Calculated properties

formula; space group; case; functional; remark; result
cubic As1 In1; F-43m; under a constant hydrostatic pressure of 4 GPa, in tension along [100], other stresses relaxed, stress and strain counted from the hydrostatic state; r2SCAN; past the first instability in r2SCAN; "minimum phonon frequency over q-points commensurate with a small supercell at a tensile strain of 22.5% (excluding acoustic modes at Γ, imaginary given as negative) 0.95 THz; minimum phonon frequency over q-points commensurate with a small supercell at a tensile strain of 25% (excluding acoustic modes at Γ, imaginary given as negative) 0.80 THz; minimum phonon frequency over q-points commensurate with a small supercell at a tensile strain of 27.5% (excluding acoustic modes at Γ, imaginary given as negative) 0.76 THz"
cubic Al3 Sc1; Pm-3m; L12 structure, in compression along [111], other stresses relaxed; r2SCAN; -; minimum phonon frequency over q-points commensurate with a small supercell at a compressive strain of 12% (excluding acoustic modes at Γ, imaginary given as negative) 3.39 THz